DFT results

| Formula | Space group | Theory | Result |
|---|---|---|---|
| Hf2Cu | C2/m | DFT (r2SCAN) | number of 5d electrons per hafnium atom in filled states 3.1; occupied Hf 5d band centre relative to EF -1.78 eV; number of 3d electrons per copper atom in filled states 9.6; occupied Cu 3d band centre relative to EF -3.81 eV |
| Zr2TaSe6 | C2/m | r2SCAN+rVV10 | V/N 24.9 Å³ per atom |
| Ni9InGa2 | P4/mmm | DFT (r2SCAN) | mean Bader atomic volume of nickel 11.5 Å³; mean Bader atomic volume of indium 13.9 Å³; mean Bader atomic volume of gallium 11.0 Å³ |
| Sc3CoSn2 | Pnma | DFT (r2SCAN) | avg. Bader charge (Sc) 1.43 e; avg. Bader charge (Co) -1.07 e; avg. Bader charge (Sn) -1.61 e |
| Mg2ZrIn | P4/mmm | DFT (r2SCAN) | Re(ε) at 633 nm 0.93; imaginary relative permittivity (2nk) at 633 nm 15 |
| Sc6BiSb2Se3 | C2/m | DFT (r2SCAN) | theoretical bandgap energy 0.00 eV |
| CsTlRuBr6 | P312 | r2SCAN+rVV10 | hole effective mass mh* in the (001) plane 5.9 m_0; c-axis hole mass mh,c 24 m_0 |
| Ta2Nb3B6 | Cmmm | DFT (r2SCAN) | Re(ε) at 633 nm -0.34; imaginary relative permittivity (2nk) at 633 nm 20 |
| HgGaAlS4 | I-4 | DFT (r2SCAN) | formation energy from the elements -0.83 eV per atom |
| Rb2LaCeO4 | P2/m | r2SCAN+U | shortest Ce–O distance 2.43 angstrom; shortest La–O distance 2.46 angstrom; shortest Rb–O distance 2.97 angstrom |
| CaNi2RuGa4 | R-3m | DFT (r2SCAN) | theoretical bandgap energy 0.00 eV |
| Ca2Pd3Ga4Sn | P-4m2 | DFT (r2SCAN) | ħω_p 5.20 eV; RMS Fermi velocity 6.99 ×10⁵ m/s; interconnect figure of merit ρλ 12.9 ×10⁻¹⁶ Ω m²; smallest principal plasma frequency 3.06 eV; ωp,max 5.99 eV; ρλ product along the best axis 9.66 ×10⁻¹⁶ Ω m² |